First-principles data

PBEsol ΔSCF on r²SCAN+rVV10 geometries gives a surface Ru atom (bonded to 6 Al and 4 Ru, and to N of the adsorbate; 0.2 Å above the adsorbate-free surface's top heavy atom) beside intact adsorbed NMe3 on clean RuAl(110) surface (adsorbed at an areal density of 1.00/nm²) (remark: its lab check passed, but had no case like this) a core-level Ru 3d5/2 binding-energy shift (relative to the substrate's own line) of 0.19 eV. transition-state theory on HSE06-D3(BJ)//r²SCAN+rVV10 gives the reaction SiHCl3(g) + H* → SiHCl2* + HCl(g) (exchange with a surface group; the two bonds swap partners) at a surface Si atom at a step's edge on Si(001)-(2×1):H with non-rebonded SB steps (in-plane supercell area 4.73 nm²) (remark: not checked against measurements) a log10 of the rate constant of crossing the barrier in s⁻¹ (from the adsorbed state, 800 °C) of 2.0 and a log10 of the rate constant of crossing the barrier in s⁻¹ (from the adsorbed state, 1000 °C) of 3.6. harmonic transition-state theory on rev-vdW-DF2 predicts that SiH$_{4}$* → SiH$_{3}$* + H* on Mo(110) already carrying 7.1 × 10¹⁴ F adatoms/cm² (slab cell with a surface area of 1.12 nm²) (remark: this method missed its lab check on clean surfaces' barriers; the layer rearranges into a higher form than its reference, and a lower one may exist; an adsorbed state may be short-lived) has a log10 of the backward rate constant in s⁻¹ (300 °C, per site at unit coverages) of 10.8. r²SCAN-D4//ωB97X-D3(BJ) gives the gas-phase dissociative ionization e⁻ + CFClBr → CFCl + Br⁺ + 2 e⁻ (remark: not checked against measurements) a thermochemical threshold energy at 0 K of 13.99 eV. rev-vdW-DF2 on r²SCAN+rVV10 geometries predicts that Ca adatom on porous free-standing graphene lacking one six-atom ring, with 6 in-plane O atoms taking the place of the rim atoms (remark: the same calculation in r2SCAN+rVV10 missed its lab check) has a binding energy (at its deepest site, against the free atom, positive if bound) of 1.88 eV and an energy relative to an adatom on the pristine sheet (at its deepest site) of -0.97 eV. HSE06-D3(BJ)//r²SCAN+rVV10 gives the reaction O-H* + SnCl4 → O-SnCl3* + HCl on amorphous SiO2 with 4.1 OH per nm² (1.45 nm² cell) (remark: r2SCAN+rVV10 missed its lab check on barriers; a lower path may exist; one patch of a glass that a learned potential made; the slab has a lower form) an activation barrier (from the adsorbed state) of 0.88 eV and a transition-state energy (relative to the separated reactants) of 0.05 eV. B2GP-PLYP-D3(BJ)//ωB97X-D3(BJ) predicts that the gas-phase dissociative electron attachment e⁻ + HfCpCl3 → HfCpCl2 + Cl⁻ (remark: not checked against measurements) has a thermochemical threshold energy at 0 K of 1.59 eV. rev-vdW-DF2 gives I adlayer on the Ir(111) surface (slab cell with a surface area of 1.03 nm²) a work function (6.8 per nm²) of 4.69 eV, a mean Bader charge per adsorbate (6.8 per nm²) of -0.04 e, a work function (7.8 per nm²) of 4.88 eV, a mean Bader charge per adsorbate (7.8 per nm²) of -0.03 e, a work function (8.7 per nm²) of 4.67 eV and a mean Bader charge per adsorbate (8.7 per nm²) of -0.03 e. r²SCAN+rVV10//rev-vdW-DF2 predicts that Magnéli phase Ti$_{6}$O$_{11}$ (remark: has imaginary modes; open d shells are described poorly without a U; a lower electronic state may exist; only collinear orders in a small cell were searched) has a net magnetic moment per formula unit of 2 μB and a largest atomic moment of 0.37 μB. r²SCAN+rVV10 gives MoO2Cl2 adsorbed on bare Ru(10$\bar{1}$0) slab (in-plane cell area 0.92 nm²) (remark: r2SCAN+rVV10's magnetism here may be an artefact) a molecular adsorption energy (negative if bound) of -4.79 eV. transition-state theory on r²SCAN+rVV10 gives the reaction Si-O + NH3 → Si-NH2 + H-O of one molecule with one Si-O bond in non-crystalline Si$_{4}$O$_{5}$N$_{2}$ (one representative site, d(Si–O) = 1.61 Å, ∠Si–O–Si = 131°, attacked Si bound to 3 O + 1 N, leaving O to 2 Si) (remark: not checked against measurements; a learned potential made the glass; may be several orders of magnitude too high; the attacked bond doesn't fully break; no tunnelling or back reaction) a log10 of the rate constant in s⁻¹ (once the molecule is beside the bond, 25 °C) of -15.0 and a log10 of the rate per bond in s⁻¹ (in equilibrium with the gas at 1 bar, 25 °C) of -27.3. HSE06 gives an N vacancy near the Si$_{3}$N$_{4}$/GaN interface, polar faces of GaN (6.0-Å depth in GaN relative to interface 2, (000$\bar{1}$) (N-polar) GaN face adjoining Si$_{3}$N$_{4}$, bonded to 4 Ga atoms) (remark: one site in one model) a net spin moment (charge state +1) of 0.00 μB and a shortest distance across the vacancy, Ga-Ga (charge state +1) of 3.10 Å. HSE06 gives O interstitial in low-density amorphous InGaZnO$_{4}$ (4.75 g/cm³) (at a site where it rests at charge 0 as a peroxide ion, with O bonded to Ga at 1.84 Å, and O bonded to Zn at 1.90 Å, In at 2.18 Å) (remark: a learned potential made the glass; not checked against measurements, and a related check on crystals missed; one site in one model) a transition level above valence band (0/-2) of 1.66 eV. ωB97M-V//ωB97X-D3(BJ) gives the ionizing electron–La(SiH$_{3}$)$_{3}$ collision yielding a rearranged La(SiH$_{3}$)$_{2}$ cation, neutral SiH$_{3}$ and 2 free electrons in the gas phase (remark: not checked against measurements) a thermochemical threshold energy at 0 K of 7.52 eV. ωB97M(2)//PBE0-D3(BJ) predicts that the gas-phase reaction W(NMe2)6 → WH(NMe2)5 + MeN=CH2 (remark: not checked against measurements) has a reaction enthalpy at 298 K of 183.2 kJ/mol. transition-state theory on HSE06-D3(BJ)//r²SCAN+rVV10 gives the reaction Mo(MeCp)(CO)2(NO) → Mo(MeCp)(CO)(NO)* + CO (Mo(MeCp)(CO)2(NO) = dicarbonyl(methylcyclopentadienyl)(nitrosyl)molybdenum) at a full inhibitor layer of acetylacetone (enol) (bound by Hacac + OH* → C5H7O2* + H2O; 3.6 per nm²) on amorphous Al$_{2}$O$_{3}$ surface with an OH density of 7.2 nm⁻² (1.11 nm² supercell, gas pressure 10 Pa) (remark: not checked against measurements; a surface atom is drawn up, over an unknown barrier; an unconfirmed saddle; one patch of a glass that a learned potential made; the slab has a lower form; with estimated vibrations) a log10 of the rate constant of the reaction from the adsorbed state in s⁻¹ (250 °C) of -14.2. r²SCAN+rVV10 gives pseudomorphic Cu on Ta(110) (remark: this method missed its lab check on wetting) an energy per atom to add monolayer 1 from the unstrained bulk metal (negative if it wets) of -0.15 eV, an energy per atom to add monolayer 2 from the unstrained bulk metal of 0.20 eV, an energy per atom to add monolayer 3 from the unstrained bulk metal of 0.43 eV, a change in surface energy from the first monolayer, against the bulk metal of -0.31 J/m², a binding energy per atom of the first monolayer against free atoms (positive if bound) of 4.28 eV and an energy per atom to bury the first monolayer under the substrate's top layer of 0.97 eV. PBEsol gives the band of the bend of OH bonded to two Hf (the 2nd highest in wavenumber of 5 such; one mode per cell) at the reacting site before the step O-H* + O-HfCl3* → (O)2HfCl2* + HCl (earlier: HfCl4 binds at O-H and loses Cl as HCl) on hydroxyl-terminated monoclinic HfO$_{2}$($\bar{1}$11) with 2.3 terminal and 2.3 bridged OH per nm² (1.3 nm² per periodic cell) (remark: such values missed their lab check in r2SCAN+rVV10) a harmonic wavenumber of 1029 cm-1. RPBE on rescaled r²SCAN geometries predicts that a freestanding 2.97-nm-thick (101)-oriented thin film of tetragonal tungsten disilicide (space group I4/mmm) (30-atomic-layer slab, both surfaces Si-terminated, unrelaxed spacing of 0.99 Å to the subsurface W layer, T = 300 K, transport along [010]) (remark: not checked against measurements) has a ballistic conductance per width of 10.5 G₀/nm, a ballistic conductance per cross-sectional area of 0.270 ×10¹⁵ S/m², a ratio to the bulk's ballistic conductance per area of 2.06 and a ratio to the bulk's conductivity (at the same constant relaxation time) of 1.27. r²SCAN-D4//ωB97X-D3(BJ) predicts that the gas-phase dissociative ionization e⁻ + Mo(NtBu)Br → Mo(NtBu) + Br⁺ + 2 e⁻ (remark: not checked against measurements; a ground state's spin is unsure) has a thermochemical threshold energy at 0 K of 16.68 eV. DLPNO-CCSD(T)/CBS//B3LYP-D4 plus ωB97M-V/SMD solvation with no outer waters and a literature proton hydration energy predicts that the reaction [Al(H$_{3}$SiO$_{4}$)(H$_{2}$O)$_{5}$]²⁺ ⇌ [Al(H$_{3}$SiO$_{4}$)(OH)(H$_{2}$O)$_{4}$]⁺ + H⁺ in aqueous solution (ligand, in any protonation state: silicate) (remark: the same calculation in ωB97M-V/SMD missed its lab check; the method's mean absolute error on like measurements is 4.4 log units) has a pKa at 25 °C of 1.0. DD-PBE0 gives oxygen vacancy (V_O) in amorphous indium gallium zinc oxide with In:Ga:Zn = 3:1:2 (remark: a learned potential made the glass; not checked against measurements) a standard deviation over samples of the long-range migration barrier from the deepest site (charge +2) of 0.23 eV. HSE06 on r²SCAN geometries predicts that an O atom (bonded to 2 In and 1 Ga; 3.68 Å from the defect) at an O vacancy (charge 0; the missing O was bonded to 2 In, 1 Ga and 1 Zn; nearest metals Ga at 1.7 Å, Zn at 1.7 Å, In at 2.5 Å, In at 3.0 Å and Ga at 3.5 Å) in non-crystalline In–Ga–Zn oxide with [In]:[Ga]:[Zn] = 5:1:3 (remark: such values missed their lab check; a learned potential made the glass) has a quadrupole coupling C_Q of ¹⁷O of 5.18 MHz. B2GP-PLYP-D3(BJ)//ωB97X-D3(BJ) gives the AsOI + O channel of gas-phase AsO$_{2}$I dissociation (remark: not checked against measurements) a bond dissociation energy at 0 K of 2.97 eV.